Task: estimate the RPBE ΔSCF on r2SCAN+rVV10 geometries result for a Se atom (bonded to 2 H) of gaseous hydrogen selenide (H2Se) (isolated gas-phase molecule) (remark: its lab check passed, but lacked some of these elements; its calibration, in a metal, may not carry over).
Answer: Se 3d5/2 core-electron binding energy (CEBE) relative to vacuum after calibration to a single measured line 62.27 eV

Q: What does r2SCAN ΔSCF on r2SCAN+rVV10 geometries give for a Se atom (bonded to 2 H, and to Ni of the surface) of intact adsorbed H2Se on clean NiSi(010) (Pnma setting, b the shortest axis) (surface coverage 0.89 nm⁻²) (remark: its lab check passed, but had no case like this; the thin slab distorts; the surface is metastable, as it has a lower form; its calibration, in a metal, may not carry over; at best metastable, as a reacted form is lower)?
A: The binding energy of the Se 3d5/2 photoemission line (zero at the Fermi level, calibrated using one measured line) is 56.00 eV.

Q: What does r2SCAN ΔSCF on r2SCAN+rVV10 geometries give for a Se atom (in C6H17HfN2Se; bonded to H and Hf; accepting an H bond from O) of the adsorbed product of the step O-Hf(NEtMe)3* + H2Se → O-Hf(NEtMe)2(SeH)* + HNEtMe (earlier: Hf(NEtMe)4 binds at O-H and loses NEtMe as HNEtMe) on (101) face of alpha-cristobalite SiO2 carrying 4.9 hydroxyls per square nanometre as single silanols (surface coverage 0.61 nm⁻²) (remark: its lab check passed, but had no case like this; its calibration, in a metal, may not carry over; the product may have lower forms)?
A: The Se 3d5/2 core-electron binding energy (CEBE) from the adsorbate-free substrate's vacuum level on a scale anchored to one measured line is 59.95 eV.

Task: estimate the r2SCAN ΔSCF on r2SCAN+rVV10 geometries result for a Se atom (bonded to 3 Ru of the surface) of reacted H2Se (split into Se (on Ru) and 2 × H (on Ru)) on bare Ru(0001) surface (surface coverage 0.99 nm⁻²) (remark: its lab check passed, but had no case like this; its calibration, in a metal, may not carry over; other products may be lower).
Answer: binding energy of the Se 3d5/2 photoemission line (zero at the Fermi level, calibrated using one measured line) 53.86 eV

Task: estimate the r2SCAN ΔSCF on r2SCAN+rVV10 geometries result for a Se atom (in HSe; bonded to H, and to Si of the surface) of reacted H2Se (split into HSe (on Si) and H (on Si)) on bare Si(100), with buckled dimers (p(2×2)) (coverage 0.85 per nm²) (remark: its lab check passed, but had no case like this; its calibration, in a metal, may not carry over; other products may be lower).
Answer: Se 3d5/2 core-electron binding energy (CEBE) from the adsorbate-free substrate's vacuum level on a scale anchored to one measured line 59.56 eV

Q: What does RPBE ΔSCF on r2SCAN+rVV10 geometries give for a Se atom (bonded to 3 Ir of the surface) of reacted H2Se (split into Se (on Ir) and 2 × H (on Ir)) on bare Ir(111) surface (surface coverage 0.98 nm⁻²) (remark: its lab check passed, but had no case like this; its calibration, in a metal, may not carry over; other products may be lower)?
A: The binding energy of the Se 3d5/2 photoemission line (zero at the Fermi level, calibrated using one measured line) is 54.33 eV.